DFT results

| Crystal | Symmetry | Theory | Volume [Å³ per atom] |
|---|---|---|---|
| orthorhombic SnGeSSe | Pmn2₁ | r2SCAN+rVV10 | 24.2 |